Calculated properties

[r²SCAN+rVV10] Ge2 Te3 [P-31m, No. 162] (remark: without scattering by electrons): r2SCAN-BTE κ_l ∥ a at 300 K = 2.37 W/m-K, lattice thermal conductivity along the b axis at 300 K (BTE, r2SCAN) = 2.37 W/m-K, phonon thermal conductivity along the c axis at 300 K from r2SCAN Boltzmann transport calculations = 0.93 W/m-K, isotopically pure average lattice thermal conductivity at 300 K (r2SCAN, BTE) = 1.91 W/m-K, largest principal value of the lattice thermal conductivity tensor at 300 K from r²SCAN with van der Waals interactions = 2.4 W/m-K
[r²SCAN+rVV10] CuZnAlTe3 [Cm]: r2SCAN-BTE κ_l ∥ a at 300 K = 10.77 W/m-K, lattice thermal conductivity along the b axis at 300 K (BTE, r2SCAN) = 12.35 W/m-K, phonon thermal conductivity along the c axis at 300 K from r2SCAN Boltzmann transport calculations = 10.32 W/m-K, κ-weighted median phonon MFP (r2SCAN, BTE, 300 K) = 163.9 nm, isotopically pure average lattice thermal conductivity at 300 K (r2SCAN, BTE) = 11.43 W/m-K, Γ_4ph/Γ_total of heat-carrying phonons at 300 K (r2SCAN, BTE) = 16.2 %
[r²SCAN+rVV10] CuCdAlTe3 [Cm]: r2SCAN-BTE κ_l ∥ a at 300 K = 5.00 W/m-K, lattice thermal conductivity along the b axis at 300 K (BTE, r2SCAN) = 6.36 W/m-K, phonon thermal conductivity along the c axis at 300 K from r2SCAN Boltzmann transport calculations = 5.23 W/m-K, κ-weighted median phonon MFP (r2SCAN, BTE, 300 K) = 135.8 nm, isotopically pure average lattice thermal conductivity at 300 K (r2SCAN, BTE) = 5.62 W/m-K, Γ_4ph/Γ_total of heat-carrying phonons at 300 K (r2SCAN, BTE) = 17.8 %
[r²SCAN] Mg1 P2 [Pna2_1, No. 33]: r2SCAN-BTE κ_l ∥ a at 300 K = 10.82 W/m-K, lattice thermal conductivity along the b axis at 300 K (BTE, r2SCAN) = 11.94 W/m-K, phonon thermal conductivity along the c axis at 300 K from r2SCAN Boltzmann transport calculations = 14.94 W/m-K, κ-weighted median phonon MFP (r2SCAN, BTE, 300 K) = 130.9 nm, isotopically pure average lattice thermal conductivity at 300 K (r2SCAN, BTE) = 12.70 W/m-K, Γ_4ph/Γ_total of heat-carrying phonons at 300 K (r2SCAN, BTE) = 7.3 %